MACE-MPA-0 (machine-learned potential) gives MgNb3O8 in Cm a heat of formation of -2.76 eV atom⁻¹.